Formula; System; Functional; Remark; Result
clean (110) surface of tungsten; "reaction [C6H5S]* + HfCl4 → Cl* + [C6H5S]HfCl3* at a full inhibitor layer of benzenethiol (bound by PhSH → C6H5S* + ½ H2; 2.0 per nm²), less one molecule per cell,, 1.48 nm² supercell, gas pressure 10 Pa"; transition-state theory on r²SCAN+rVV10; "not checked against measurements; a higher saddle may lie on the way; with estimated vibrations"; "log10 of the prefactor of the reaction from the adsorbed state in s⁻¹ (250 °C) 13.1; log10 of the rate constant of the reaction from the adsorbed state in s⁻¹ (250 °C) 4.1"
amorphous HfO2 with 6.7 OH/nm²; "reaction [C5H7O2]* + Hf(MeCp)2Me2 → Me* + [C5H7O2]Hf(MeCp)2Me* (Hf(MeCp)2Me2 = dimethylbis(methylcyclopentadienyl)hafnium) at a full inhibitor layer of acetylacetone (enol) (bound by Hacac + OH* → C5H7O2* + H2O; 3.3 per nm²), slab cell with a surface area of 1.19 nm²"; rev-vdW-DF2//r²SCAN+rVV10; "not checked against measurements; from a constrained structure, not a true saddle; one patch of a glass that a learned potential made"; "transition-state energy (relative to the separated reactants) 2.35 eV; activation barrier (from the adsorbed state) 2.99 eV"
Cu(100), with half a layer of Cl in fourfold hollows (c(2×2)); reaction MoO2Cl2 → MoOCl2* + O*, 1.01 nm² cell, gas at 10 Pa; transition-state theory on optB88-vdW//r²SCAN+rVV10; "r2SCAN+rVV10 missed its lab check on sticking probabilities; with estimated vibrations"; log10 of the rate constant of the reaction from the adsorbed state in s⁻¹ (250 °C) -8.9
amorphous SiO2 with 4.1 OH/nm²; bis(hexafluoroacetylacetonato)copper adsorbed, slab cell with a surface area of 2.90 nm²; transition-state theory on HSE06-D3(BJ)//r²SCAN+rVV10; "not checked against measurements; one patch of a glass that a learned potential made; the slab has a lower form"; "Arrhenius activation energy of molecular desorption (250 °C) 1.17 eV; log10 of the rate constant of molecular desorption in s⁻¹ (150 °C) 4.7; log10 of the rate constant of molecular desorption in s⁻¹ (250 °C) 7.4; log10 of the rate constant of molecular desorption in s⁻¹ (350 °C) 9.2; log10 of the rate constant of molecular desorption in s⁻¹ (450 °C) 10.5"
clean (0001) surface of ruthenium; "reaction Ru(tmm)(CO)3 → Ru(tmm)(CO)2* + CO* (Ru(tmm)(CO)3 = tricarbonyl(trimethylenemethane)ruthenium) at a full inhibitor layer of CF3C2H4SH (bound by CF3C2H4SH → C3H4SF3* + ½ H2; 5.7 per nm²), 1.57 nm² supercell, gas pressure 10 Pa"; transition-state theory on rev-vdW-DF2//r²SCAN+rVV10; "not checked against measurements; from a constrained structure, not a true saddle; the final products' energy is unknown; the inhibitors move aside, over an unknown barrier; with estimated vibrations"; "log10 of the net rate per site in s⁻¹, ignoring competing reactions (150 °C) -71.4; log10 of the net rate per site in s⁻¹, ignoring competing reactions (250 °C) -58.0; log10 of the net rate per site in s⁻¹, ignoring competing reactions (350 °C) -48.9"
clean (100) surface of TiN; "GaCl3 adsorbed on a full inhibitor layer of aniline (bound by aniline → C6H6N* + ½ H2; 4.5 per nm²), 1.78 nm² supercell, gas pressure 10 Pa"; transition-state theory on r²SCAN+rVV10; "not checked against measurements; its electronic state is in doubt; with estimated vibrations"; log10 of the equilibrium fractional coverage by the intact molecule, ignoring reactions (250 °C) -4.6
amorphous MoO3 with 4.1 OH/nm² (model of the native oxide on Mo); "reaction C2H5O* + H2O → EtOH + OH* at a full inhibitor layer of ethanol (bound by EtOH + OH* → C2H5O* + H2O; 3.4 per nm²), 1.46 nm² supercell, gas pressure 10 Pa"; transition-state theory on r²SCAN+rVV10; "this method missed its lab check on layers' densities and losses; one patch of a glass that a learned potential made"; "Arrhenius activation energy of the reaction from the adsorbed state (250 °C) 0.66 eV; log10 of the prefactor of the reaction from the adsorbed state in s⁻¹ (250 °C) 12.1; log10 of the rate constant of the reaction from the adsorbed state in s⁻¹ (250 °C) 5.8; log10 of the reaction probability per collision (250 °C) -6.7"